Calculated properties

crystal & space group & case & functional & remark & result \\
\hline
acid dissociation [Co(C$_5$H$_7$O$_2$)(H$_2$O)$_4$]⁺(aq) ⇌ [Co(C$_5$H$_7$O$_2$)(OH)(H$_2$O)$_2$](aq) + H$_2$O + H⁺(aq) & - & ligand, in any protonation state: acetylacetonate & LC-ωPBE-D3(BJ)/SMD//B3LYP-D4 with no outer waters and a literature proton hydration energy & the same calculation in ωB97M-V/SMD missed its lab check; the method's mean absolute error on like measurements is 4.1 log units & pKa at 25 °C 11.4 \\
amorphous form of InGaZnO$_4$ & - & O atom (bonded to 2 In and 2 Zn; 3.12 Å from the defect) at an O vacancy holding two H (charge +2; as one H on metal and a hydroxyl; the missing O was bonded to 3 In and 1 Zn; nearest metals In at 2.0 Å, In at 2.3 Å, In at 2.4 Å, Zn at 2.4 Å and Zn at 3.0 Å) & r²SCAN & not checked against measurements; a learned potential made the glass; without the cell's charged background, about 0.2 eV higher per unit of positive charge; with the core hole its sign may differ & initial-state O 1s binding-energy shift (relative to its element's mean in the defect-free film) 0.26 eV; initial-state O 1s binding-energy shift (relative to the same atom without the defect) 0.34 eV \\
gaseous SF2Cl & - & name: chlorodifluorosulfur & ωB97M-V//ωB97X-D3(BJ) & not checked against measurements & vertical ionization energy 10.26 eV; vertical electron affinity 2.33 eV; anion vertical detachment energy 4.08 eV \\
reaction HBr* → Br* + H* on Si-terminated C54-TiSi2(111) precovered with 8.8 Br per nm² & - & supercell area of 1.36 nm² & harmonic transition-state theory on rev-vdW-DF2 & this method missed its lab check on clean surfaces' barriers; the surface itself rearranges; the layer has a lower arrangement that the search missed; the layer rearranges into a higher form than its reference, and a lower one may exist; the search may have missed a lower arrangement of the layer; may include a further rebuilding of the surface; the layer is metastable & log10 of the backward rate constant in s⁻¹ (300 °C, per site at unit coverages) -3.3 \\
otherwise H-saturated Si(001)(2×1) containing SB steps without rebonding & - & reaction CH3* + H* → CH4(g) (recombinative desorption) at two neighbouring atoms of a step's edge (Si-CH3 and Si-H), 4.73 nm² supercell & r²SCAN+rVV10 & a state with two lone dangling bonds may have a lower, spin-polarized form; its electronic state is in doubt & zero-point correction to the reaction energy (to the separated products) 0.00 eV \\
reaction BOCl⁺(g) → BCl⁺(g) + O(g) & - & - & ωB97M-V//ωB97X-D3(BJ) & not checked against measurements & dissociation energy at 0 K 5.80 eV \\
c-In$_2$O$_3$ & - & Al substitutional on In, charge +1, spin 1/2, on the In site with 6 O at a mean 2.19 Å, about C2 symmetry, nucleus: In with 6 O at 2.12 to 2.24 Å, 5.1 Å from the atom with the most spin, mean of 2 alike & DD-PBE0 on HSE06 geometries & - & quadrupole coupling eQVzz/h of ¹¹⁵In -134 MHz; net spin on the atom (in its Voronoi cell) 0.000 electrons \\
an extra K atom in amorphous AlN & - & Fermi level at mid-gap & PBEsol on r²SCAN geometries & not checked against measurements; a learned potential made the glass & most stable charge state 1 e \\
amorphous HfO$_2$ with 6.7 OH/nm² & - & reaction [C2H3O2]* + Hf(OtBu)4 → OtBu* + [C2H3O2]Hf(OtBu)3* (Hf(OtBu)4 = tetrakis(tert-butoxo)hafnium) at a full inhibitor layer of acetic acid (bound by AcOH + OH* → C2H3O2* + H2O; 6.7 per nm²), less one molecule per cell,, 1.19 nm² supercell, gas pressure 10 Pa & transition-state theory on r²SCAN+rVV10 & not checked against measurements; crowded by its periodic images; from a constrained structure, not a true saddle; one patch of a glass that a learned potential made; other bonds change too; with estimated vibrations & log10 of the prefactor of the reaction from the adsorbed state in s⁻¹ (250 °C) 13.1; log10 of the rate constant of the reaction from the adsorbed state in s⁻¹ (250 °C) -4.6 \\
BPSG oxide with atomic ratios B/Si = 3/14 and P/Si = 2/14 (simulation cell Si$_{28}$B$_6$P$_4$O$_{75}$) & - & one NH3 molecule & rev-vdW-DF2 on r²SCAN+rVV10 geometries & not checked against measurements; the glass is a bond-switching model; in some cells a lower path may be missing, or the barrier is only a lower bound for its path & barrier to permeation (highest point of the easiest path through the glass, relative to the free gas, median over 5 cells) 0.44 eV \\
gas-phase dissociative electron attachment e⁻ + Sn(iPr)(NMe2)3 → Sn(iPr)(NMe2)2⁻ + NMe2 & - & - & B2GP-PLYP-D3(BJ)//ωB97X-D3(BJ) & not checked against measurements & thermochemical threshold energy at 0 K 0.57 eV \\
ScBr$_2$* + H* → ScBr* + HBr* step on the (111) surface of Al$_3$Sc with mixed Al/Sc termination & - & - & RPBE//rev-vdW-DF2 & no saddle was found on the path & energy of the proposed path's top above the separately adsorbed reactants 2.60 eV \\
an isolated pair of neutral Li and Hf atoms & - & lowest electronic state found & scalar-relativistic r²SCAN & - & energy of the next electron configuration found above the lowest (1.2 Å apart) 0.54 eV; energy of the next electron configuration found above the lowest (1.3 Å apart) 0.44 eV; energy of the next electron configuration found above the lowest (1.4 Å apart) 0.33 eV; energy of the next electron configuration found above the lowest (1.5 Å apart) 0.22 eV; energy of the next electron configuration found above the lowest (1.6 Å apart) 0.11 eV; energy of the next electron configuration found above the lowest (1.8 Å apart) 0.12 eV \\
dissociation of adsorbed HBr into adsorbed Br and H on Mo(110) with 8.0 preadsorbed N atoms per nm² & - & supercell area of 1.12 nm² & harmonic transition-state theory on optB88-vdW//rev-vdW-DF2 & the same calculation in rev-vdW-DF2 missed its lab check on clean surfaces' barriers; the layer rearranges into a higher form than its reference, and a lower one may exist; the barrier may be far too high, as the top wasn't joined to the reactant; no saddle, as the path falls straight to the products & log10 of the forward rate constant in s⁻¹ (200 °C) 7.7; log10 of the forward rate constant in s⁻¹ (300 °C) 8.7; log10 of the forward rate constant in s⁻¹ (400 °C) 9.4; log10 of the backward rate constant in s⁻¹ (300 °C, per site at unit coverages) 0.1 \\
Σ19 [$\bar{1}$11](532) symmetric tilt boundary in face-centred cubic Au & - & - & r²SCAN & not checked against measurements & work of separation 1.68 J/m² \\
Cu & Fm$\bar{3}$m & cleavage along a (111) plane doped with Zn at Cu sites, Zn areal density 4.52 nm⁻², i.e. 1 per 4 in-plane primitive cells, uncharged cell, interlayer spacing 2.06 Å at the cut & PBEsol on rescaled r²SCAN geometries & not checked against measurements & change in the rigid work of separation per Zn atom (from the pure crystal's) -0.25 eV; peak traction (in rigid separation, estimated at r2SCAN's peak opening) 22.2 GPa; relative change in the peak traction (from the pure crystal's, estimated at r2SCAN's peak opening) -6.2 % \\
gaseous C(OH)2 & - & name: dihydroxocarbon & ωB97M-V//ωB97X-D3(BJ) & not checked against measurements & vertical ionization energy 9.86 eV; adiabatic ionization energy 9.04 eV; adiabatic electron affinity (the anion is in loosely held pieces) 1.41 eV; anion vertical detachment energy (the anion is in loosely held pieces) 1.27 eV \\
a rearranged form of α-cristobalite SiO2(101) with NH2, after replacing 0.6 NH2 per nm² by Cl & - & 1.63 nm² cell & rev-vdW-DF2//r²SCAN+rVV10 & the surface is metastable, as it has a lower form & shift of the vacuum level from the unmodified surface (against the potential deep in the slab) 0.27 eV \\
SiHCl(ads) → SiCl(ads) + H(ads) on Si-terminated NiSi$_2$(111) & - & - & RPBE//rev-vdW-DF2 & - & activation barrier from the adsorbed reactant 0.38 eV \\
the gas-phase dissociative electron attachment e⁻ + CH2=CHCN → CHCHCN + H⁻ & - & parent molecule: acrylonitrile & PBE0-D3(BJ)//ωB97X-D3(BJ) & not checked against measurements & thermochemical threshold energy at 0 K 4.10 eV \\
gaseous Re(NMe2)⁻ & - & sextet, anion of: (dimethylamido)rhenium & r²SCAN-D4//ωB97X-D3(BJ) & - & electronic energy of the quartet relative to the sextet 0.42 eV \\
amorphous In-Zn-O with In:Zn = 1:1 & - & interstitial H (charge -1; with two electrons trapped on metals) & r²SCAN & not checked against measurements; a learned potential made the glass; without the cell's charged background, about 0.2 eV higher per unit of positive charge; with the core hole its sign may differ; most sites may ionize in a larger cell; some sites aren't minima in HSE06; most sites include a lasting rearrangement of the glass; most sites are probably less stable than at charge +1 & initial-state O 1s binding-energy shift (averaged over the O other than a hydroxyl's within 4 Å of the defect, relative to the same atoms without it, mean over 16 sites) -0.08 eV; initial-state O 1s binding-energy shift (averaged over the O other than a hydroxyl's within 4 Å of the defect, relative to the same atoms without it, lowest of 16 sites) -0.24 eV; initial-state O 1s binding-energy shift (averaged over the O other than a hydroxyl's within 4 Å of the defect, relative to the same atoms without it, highest of 16 sites) 0.12 eV \\
SiC & P6$_3$mc & 4H phase, sheared along [$\bar{1}$$\bar{1}$23] on (11$\bar{2}$2), remaining stresses zero & r²SCAN & - & lowest phonon frequency (over a small supercell's wavevectors without the translations, negative if imaginary, at 28% shear strain) 3.58 THz \\
polar orthorhombic (Pca21) Hf0.5Zr0.5O2 with Y on 12.5% of the cation sites and Ta on 12.5% of the cation sites & - & stress-free, one quasi-random Hf12Zr12Y4Ta4O64 cell, uniform polarization reversal with the polar and spacer layers swapping roles & r²SCAN+rVV10 & not checked against measurements & energy of the reversed state relative to the start, with the dopants left in place -8.2 meV per formula unit; spontaneous polarization (half the charge switched along c) 52.6 μC/cm² \\
HfZrO$_4$ & Pc & Mg substitutional on Hf, M$_{tot}$ = 1 μ_B at q = -1, M$_{tot}$ = 0 μ_B at q = -2 & DD-r²SCAN & one charge is never the lowest (negative U); such values missed their lab check & effective phonon energy (charge -1, along the -1/-2 configuration coordinate) 33 meV; relaxation energy (charge -2, from the geometry of charge -1) 1.49 eV; Huang Rhys factor (charge -2, from the geometry of charge -1) 35; effective phonon energy (charge -2, along the -1/-2 configuration coordinate) 38 meV; emission width at 0 K (electron capture at charge -1) 0.59 eV \\
amorphous In-Ga-Zn-O (In:Ga:Zn = 1:4:1) & - & Ga atom (bonded to 5 O; 3.57 Å from the defect) at an O vacancy (charge 0; the missing O was bonded to 3 Ga; nearest metals Ga at 1.6 Å, Ga at 1.7 Å, Ga at 2.4 Å, Ga at 2.8 Å and Ga at 3.2 Å) & HSE06 on r²SCAN geometries & such values missed their lab check; a learned potential made the glass & quadrupole coupling C_Q of ⁷¹Ga 8.6 MHz \\
NHCH$_2$CH$_2$N* → NCH$_2$CH$_2$N* + H* on Al/Ni-terminated NiAl(110) & - & - & r²SCAN+rVV10//rev-vdW-DF2 & not checked against measurements & reaction energy (each species adsorbed separately) -0.11 eV \\
gaseous Ir(acac)(CO)2 & - & name: (acetylacetonato)dicarbonyliridium & ωB97M-V without VV10//ωB97X-D3(BJ) & - & dipole moment 4.28 D \\
Cu$_2$O(100) slab with 5.6 bridge-bonded OH per nm² (native Cu oxide model) & - & reaction O-H* + Ru(tmm)(CO)3 → O-Ru(CO)3(tmm·H)* (Ru(tmm)(CO)3 = tricarbonyl(trimethylenemethane)ruthenium) at a full inhibitor layer of (dimethylamino)trimethylsilane (bound by SiMe3(NMe2) + H* → SiC3H9* + C2H7N; 2.8 per nm²), 1.43 nm² supercell, gas pressure 10 Pa & transition-state theory on optB88-vdW//r²SCAN+rVV10 & not checked against measurements; from a constrained structure, not a true saddle; the final products' energy is unknown; with estimated vibrations & log10 of the net rate per site in s⁻¹, ignoring competing reactions (150 °C) -43.1; log10 of the net rate per site in s⁻¹, ignoring competing reactions (250 °C) -35.0; log10 of the net rate per site in s⁻¹, ignoring competing reactions (350 °C) -29.5 \\
gas-phase reaction HfH4 → HfH3 + H & - & - & PBE0-D3(BJ) & - & Hf-H distance to the leaving ligand in the reactant 1.832 Å; total Wiberg-Mayer bond order to the leaving ligand 0.89; relaxed force constant of the bond that breaks 176 N/m; Bader charge on the leaving ligand in the reactant -0.57 e; electronic dissociation energy to unrelaxed fragments 341 kJ/mol \\
SiGe (F-43m) at a substitutional Al doping level of 8.7×10²⁰ cm⁻³ (Si-site dopant fraction x = 3.7%) & - & ordered alloy, periodically repeated neutral dopants, lattice constants fixed at the undoped r2SCAN values, no SOC & TASK on r²SCAN geometries & the same calculation in HSE06 missed its lab check & calculated change in the band gap on doping (between the host-like band edges) -0.068 eV \\
(2×2)-O_hcp/Ru(0001) at θ_O = 0.25 & - & surface Ru atom (bonded to 9 Ru, and to Si of the adsorbate; 1.2 Å below the adsorbate-free surface's top heavy atom) beside reacted SiCl4 (split into Cl2Si (on O and Ru) and 2 × Cl (on Ru)), adsorbate coverage of 0.99 per nm² & RPBE ΔSCF on r²SCAN+rVV10 geometries & its lab check passed, but had no case like this; other products may be lower & core-level Ru 3d5/2 binding energy (from the Fermi level, calibrated to one measured line) 279.71 eV; core-level Ru 3d5/2 binding-energy shift (relative to the substrate's own line) -0.29 eV \\